DFT results

Measurements on InPdU (P-62m) find a saturation moment per atom of 0.05 μB (Fe2P type, polycrystal, 4.2 K, spontaneous moment). OFR2 gives InPdU (P-62m) a magnetic moment of 0.8 μB/atom.

hybrid DFT (HSE06) gives the (11-20) surface of NiRbBr3 (P6_3/mmc) (14.5 Å thick film) (remark: not the ground state) a magnetic moment of 0.4 μB/atom.

DFT-PBEsol predicts that Mn2TiS4 (C2/m) has a magnetic moment of 0.8 μB/atom.

SCAN gives Ni2CoMgN (P4/mmm) a magnetic moment of 0.4 μB/atom.

HLE17 predicts that NpLi2Na2O5 (Cm) has a magnetic moment of 0.1 μB/atom.

hybrid DFT (HSE06) predicts that the (10-10) surface of TiCr2Ag2Se6 (P-31m) (10.8 Å thick film) has a magnetic moment of 0.5 μB/atom.

TM predicts that CoLaBC (P4/nmm) has a magnetic moment of 0.1 μB/atom.

DFT-PBEsol predicts that Ni4Pt3PdFe4Co4 (C2/m) has a magnetic moment of 1.4 μB/atom.

DFT (r2SCAN) predicts that the (100) surface of AlFeLa2O6 (I4/m) (5.4 Å thick film) (remark: not the ground state) has a magnetic moment of 0.5 μB/atom.

DFT (LDA) predicts that a freestanding sheet of V2MnS6 (C2/m) (1L) has a magnetic moment of 0.0 μB/atom.

DFT (LDA) gives the (110) surface of ScIrCoGa (F-43m) (10.7 Å film) a magnetic moment of 0.0 μB/atom.

WC gives Al2Co5Ti3 (P4/mmm) a magnetic moment of 0.2 μB/atom.

hybrid DFT (HSE06) gives FeCs2F4 (I4/mmm) a magnetic moment of 0.6 μB/atom.

HISS predicts that Bi4CeLaLi6 (C2/m) has a magnetic moment of 0.1 μB/atom.

DFT-PBEsol gives the (010) surface of HNiOCl (R3m) (4.9 Å film) a magnetic moment of 0.5 μB/atom.

DFT-PBEsol predicts that PdCo3 (P-6m2) has a magnetic moment of 1.3 μB/atom.